formula & symmetry & system & method & result \\
\hline
Si7C & Amm2 & - & GFN1-xTB (tight binding) & average DOS within approximately ±0.2 eV of the Fermi level 0.129 states/eV per atom \\
orthorhombic perovskite KNbO$_{3}$ & - & +2% biaxial strain in the (100) plane & GLLB-SC & calculated minimum direct energy gap 5.280 eV \\
TiTaC$_{2}$ & C2/m & +1.5% uniaxial strain along [001] & GGA-PBEsol & average DOS within approximately ±0.2 eV of the Fermi level 0.288 states/eV per atom; energy relative to the unstrained structure 3.454 meV atom⁻¹; stress along the uniaxial loading direction (positive for tension) 7.511 GPa \\
Sn$_{2}$PbSi$_{5}$ & P$\bar{4}$2m & - & r²SCAN & density 4.720 g/cm3; mean NN distance 2.485 Å; unit cell dimension a 5.913 Å; c-axis lattice parameter 5.887 Å; average Pb-site bond length (4 nearest neighbors) 2.639 Å \\
SnHgSeTe & R3m & - & DFT-LDA & V/N 26.1 Å3/atom \\
RuCo$_{2}$NiSi$_{8}$ & Cm & - & GGA-PBE & formation energy from the elements -0.40 eV atom⁻¹ \\
InGaSSe & P$\bar{6}$m2 & +1.5% biaxial strain in the (0001) plane, other dimensions held & optB88-vdW & calculated energy band gap 0.34 eV \\
Mg$_{3}$CTe & Pm$\bar{3}$m & +2.4% biaxial strain in the (001) plane, other dimensions held & r²SCAN & calculated energy band gap 1.12 eV \\